DFT results

crystal, symmetry, system, functional, remark, result
FeSi-type RuSi, P213, "interstitial Pt, in the growth that favours it most, with chemical potentials relative to the elements of -0.5 eV for Pt", r²SCAN with HSE06 band edges, an unsure finite-size correction; a lower state may be missing; not checked against measurements, formation energy at the VBM for charge state +2 5.45 eV; formation energy at the VBM for charge state +1 5.37 eV; formation energy at the VBM for charge state 0 5.70 eV; formation energy at the VBM for charge state -1 6.17 eV; formation energy at the VBM for charge state -2 6.73 eV; defect formation energy E^f for a mid-gap Fermi level 5.70 eV
cubic Zn₄SeS₃, P4̄3m, "P_S defect, ordered alloy, under the most favorable growth conditions for the defect, Δμ_P = -0.4 eV and Δμ_S = -1.77 eV relative to the elemental phases", r²SCAN with HSE06 band edges, not checked against measurements, formation energy at the VBM for charge state +2 1.09 eV; formation energy at the VBM for charge state -1 2.06 eV; defect formation energy E^f for a mid-gap Fermi level 0.54 eV
Zn2SnO4, P4122, "interstitial H, in the growth that favours it most, with chemical potentials relative to the elements of -0.71 eV for H", r²SCAN with HSE06 band edges + a hydrogenic model with r²SCAN's band mass, a lower state may be missing; not checked against measurements, formation energy at the VBM for charge state 0 1.50 eV
stibnite (diantimony trisulfide), -, "Fᵢ defect, at the chemical-potential limit giving the lowest formation energy, Δμ(F) = -3.09 eV (elemental reference)", r²SCAN+rVV10 with HSE06 band edges, a lower state may be missing; an unsure finite-size correction; the guest may have taken a host atom's site; not checked against measurements, formation energy at the VBM for charge state +5 -1.54 eV
luzonite Ga3AlAs4, P-43m, "Fe on Al's site, an ordered alloy, in the growth that favours it most, with chemical potentials relative to the elements of 0 eV for Fe and -1.03 eV for Al", r²SCAN with HSE06 band edges, the defect may not keep this charge in a larger cell; not checked against measurements, formation energy at the VBM for charge state +2 1.89 eV
InAl7N8, Cm, "interstitial K, an ordered alloy, with chemical potentials relative to the elements of -1.32 eV for K", r²SCAN with HSE06 band edges, a lower state may be missing; not converged with the cell's size; not checked against measurements, formation energy at the VBM for charge state -1 15.75 eV
Ge4SSe3, P-1, "erbium replacing germanium, ordered alloy, 2i, first shell of 1 S plus 2 Se averaging 2.53 Å, optimal growth conditions for this defect, elemental-referenced chemical potentials -5.03 eV for Er and 0 eV for Ge", r²SCAN+rVV10 with HSE06 band edges, the guest's 4f shell is frozen; not checked against measurements, formation energy at the VBM for charge state +1 0.65 eV; defect formation energy E^f for a mid-gap Fermi level 1.38 eV
GaAl7N8, Cm, "Sc on Ga's site, an ordered alloy, in the growth that favours it most, with chemical potentials relative to the elements of -3.06 eV for Sc and 0 eV for Ga", r²SCAN with HSE06 band edges + a polaron self-interaction correction, not checked against measurements, formation energy at the VBM for charge state +1 1.15 eV
anosovite-type tritantalum pentanitride, -, "Ag_Ta defect, 8f site, CN = 6 (N), mean bond length 2.09 Å, elemental-referenced Δμ_Ag = 0 eV and Δμ_Ta = -1.68 eV", r²SCAN with HSE06 band edges, not checked against measurements, formation energy at the VBM for charge state +4 4.08 eV; formation energy at the VBM for charge state +3 4.52 eV; formation energy at the VBM for charge state +2 4.70 eV; formation energy at the VBM for charge state 0 7.91 eV; formation energy at the VBM for charge state -1 9.15 eV; formation energy at the VBM for charge state -2 10.07 eV
wurtzite BeO, P63mc, "interstitial Ta, with the pure elements as reservoirs", hybrid DFT (HSE06), a lower state may be missing; a hybrid suits this metal reservoir poorly; not checked against measurements, formation energy at the VBM for charge state -1 22.16 eV
tetragonal MgZnSe₂, P4̄m2, "I_Se defect, ordered alloy, under the most favorable growth conditions for the defect, Δμ_I = -1.19 eV and Δμ_Se = -1.66 eV relative to the elemental phases", r²SCAN+rVV10 with HSE06 band edges + a hydrogenic model with r²SCAN's band mass, not converged with the cell's size; not checked against measurements, formation energy at the VBM for charge state 0 1.68 eV
monoclinic BiSbTe₃, P2/m, "Be_Sb defect, ordered alloy, under the most favorable growth conditions for the defect, Δμ_Be = -0.92 eV and Δμ_Sb = -0.33 eV relative to the elemental phases", r²SCAN+rVV10 with HSE06 band edges + a hydrogenic model with r²SCAN's band mass, an unsure finite-size correction; not checked against measurements, formation energy at the VBM for charge state 0 1.03 eV
Pb2ZrTiO6, R3m, "N on O's site, on the 9b site with 1 Zr + 1 Ti + 1 Pb neighbours at a mean 2.19 Å, with the pure elements as reservoirs", hybrid DFT (HSE06), not checked against measurements, formation energy at the VBM for charge state +4 -0.50 eV
hafnium zirconate, P1̄, "Rh_Zr defect, ordered compound, μi set to the pure elements", hybrid DFT (HSE06), an unsure finite-size correction; a hybrid suits this metal reservoir poorly; not checked against measurements, formation energy at the VBM for charge state -5 30.79 eV
cubic MgZn₃Se₄, P4̄3m, "Pd_Zn defect, ordered alloy, under the most favorable growth conditions for the defect, Δμ_Pd = -0.17 eV and Δμ_Zn = -1.09 eV relative to the elemental phases", r²SCAN with HSE06 band edges, an unsure finite-size correction; not checked against measurements, formation energy at the VBM for charge state +3 1.87 eV
In3AlAs4, P-43m, "Ir on In's site, an ordered alloy, in the growth that favours it most, with chemical potentials relative to the elements of -1.1 eV for Ir and -0.44 eV for In", r²SCAN+rVV10 with HSE06 band edges, the defect may not keep this charge in a larger cell; not checked against measurements, formation energy at the VBM for charge state +3 3.06 eV; formation energy at the VBM for charge state -2 5.58 eV